First-principles data

r²SCAN+rVV10 predicts that a 5-atom Pt cluster on the bare NiAl(110) surface (most stable isomer lying flat on the surface) has a shortest intracluster Pt–Pt distance of 2.68 Å, a shortest distance to a surface Al atom of 2.40 Å, a q_B(cluster) of -5.08 e, a cluster net spin magnetic moment from Hirshfeld analysis of 0.0 μ_B and an E_adh (vs. isolated cluster at its as-adsorbed geometry, positive if bound) of 17.12 eV.